Compound & System & Theory & Remark & Result \\
\hline
the reaction Al(N(CH3)2)2* + RuF5* → Al(N(CH3)2)2F* + RuF4* on Al/Ru-terminated RuAl(110) & - & RPBE//rev-vdW-DF2 & a lower path, on which other bonds change too, may exist & activation barrier with respect to the separately adsorbed reactants 0.47 eV \\
RuCl₂(CO)₃* + H* → RuCl(CO)₃* + HCl* on Ru(0001) (9.8 H/nm² precoverage) & 1.02 nm² of surface per periodic cell & RPBE//rev-vdW-DF2 & the barrier may be too high, as the path starts above the reactants' lowest state; the barrier may be too low, as DFT didn't follow the whole path; DFT didn't follow the whole path & activation barrier with respect to the separately adsorbed reactants 1.23 eV \\
reaction MoO2(acac)2* + O* → MoO2(acac)* + CH3C(O)2CHC(CH3)O* on Mo(110) precovered with 4.6 O per nm² & 1.75 nm² cell, acac: acetylacetonate & RPBE//rev-vdW-DF2 & the barrier may be too high, as the path starts above the reactants' lowest state; the path may rise further; only an estimate, as no saddle converged & activation barrier with respect to the separately adsorbed reactants 3.26 eV \\
reaction H2* + Cl* → HCl* + H* on Si-terminated IrSi(011) (axes b < a < c) precovered with 8.9 Cl per nm² & 1.57 nm² of surface per periodic cell & rev-vdW-DF2 & this method missed its lab check on clean surfaces' barriers & activation barrier with respect to the separately adsorbed reactants 0.73 eV; reverse activation barrier from the separately adsorbed products 0.99 eV \\
1,5-cyclooctadiene* + O* → cyclo[CCH₂CH₂CHCHCH₂CH₂CH]* + OH* over Rh(100) & cod: 1,5-cyclooctadiene & RPBE//rev-vdW-DF2 & - & activation barrier with respect to the separately adsorbed reactants 0.92 eV \\
the reaction Ni(tmeda)Cl2* + Al(CH3)2* → Ni(tmeda)Cl* + Al(CH3)2Cl* on Al-terminated NiAl(100) & tmeda: tetramethylethylenediamine & RPBE//rev-vdW-DF2 & the barrier may be far too high, as the path may not begin at the reactant's lowest pose; only an estimate, as no saddle converged & activation barrier with respect to the separately adsorbed reactants 0.67 eV \\
the reaction Cu(hfac)2* + O* → Cu(hfac)* + CF3C(O)2CHC(CF3)O* on Cu(111) & hfac: hexafluoroacetylacetonate & rev-vdW-DF2 & this method missed its lab check; only an estimate, as no saddle converged & activation barrier with respect to the separately adsorbed reactants 0.78 eV \\
reaction Ir(acac)(CO)2* + O* → Ir(CH3C(O)CC(CH3)O)(CO)2* + OH* on Ir(111) precovered with 7.4 O per nm² & 1.61 nm² cell, acac: acetylacetonate & optB88-vdW//rev-vdW-DF2 & the same calculation in rev-vdW-DF2 missed its lab check on clean surfaces' barriers; the barrier may be far too high, as the path may not begin at the reactant's lowest pose & activation barrier with respect to the separately adsorbed reactants 2.18 eV \\
reaction ZrF4* + Al* → ZrF3* + AlF* on Al-terminated D023-ZrAl3(110) & - & RPBE//rev-vdW-DF2 & the saddle is only one stage's, and another may be higher; DFT didn't follow the whole path & activation barrier with respect to the separately adsorbed reactants 1.25 eV \\
reaction Ti(CH3)2Cp2* + H* → Ti(CH3)2(Cp)* + CpH* on N/Ti-terminated TiN(100) & - & r2SCAN+rVV10//rev-vdW-DF2 & the same calculation in rev-vdW-DF2 missed its lab check; only an estimate, as no saddle converged & activation barrier with respect to the separately adsorbed reactants 1.60 eV \\
the reaction Al(CH3CH(CH2)CH3)3* + CuCl* → Al(CH3CH(CH2)CH3)3Cl* + Cu* on Al/Cu-terminated η2-CuAl(001) (axes b < c < a) & - & rev-vdW-DF2 & this method missed its lab check; a pose with a barely broken bond is lower; only an estimate, as no saddle converged & activation barrier with respect to the separately adsorbed reactants 1.66 eV \\
reaction NH₃* + Cl* → NH₂* + HCl* on Si/Ti-terminated C54-TiSi₂(131) (axes a < b < c) & - & rev-vdW-DF2 & this method missed its lab check; freeing the products takes more than this barrier; a reactant or product has no intact minimum & activation barrier with respect to the separately adsorbed reactants 2.18 eV \\
reaction Co(tmeda)Cl2* + Si* → Co(tmeda)Cl* + SiCl* on Si-terminated CoSi2(111) & tmeda: tetramethylethylenediamine & r2SCAN+rVV10//rev-vdW-DF2 & the same calculation in rev-vdW-DF2 missed its lab check; the barrier may be too low, as DFT didn't follow the whole path; a lower minimum lies just before the saddle & activation barrier with respect to the separately adsorbed reactants 0.47 eV \\
step SiH₄* + F* → SiH₃* + HF* on ZrSi₂(021) in the setting with c < a < b, Si-terminated & - & r2SCAN+rVV10//rev-vdW-DF2 & the same calculation in rev-vdW-DF2 missed its lab check; only an estimate, as no saddle converged & activation barrier with respect to the separately adsorbed reactants 1.04 eV \\
Langmuir–Hinshelwood step NiCl₂* + Si(CH₃)₃* → NiCl* + SiCl(CH₃)₃* on Ni(111) & - & rev-vdW-DF2 & this method missed its lab check; only an estimate, as no saddle converged & activation barrier with respect to the separately adsorbed reactants 1.59 eV \\
the reaction H2* + Cl* → HCl* + H* on Si-terminated Mo3Si(110) precovered with 8.9 Cl per nm² & 1.35 nm² cell & RPBE//rev-vdW-DF2 & the layer rearranges into a higher form than its reference, and a lower one may exist; the barrier may be too low, as DFT didn't follow the whole path & activation barrier with respect to the separately adsorbed reactants 1.14 eV; reverse activation barrier from the separately adsorbed products 2.19 eV \\
reaction Ti(CH₃)Cl₃* + SiCl₃* → Ti(CH₃)Cl₂* + SiCl₄* on the Si/Ti-terminated Ti₅Si₃(0001) surface & - & RPBE//rev-vdW-DF2 & the program warned about an electronic state; the path may rise further; only an estimate, as no saddle converged & activation barrier with respect to the separately adsorbed reactants 3.30 eV \\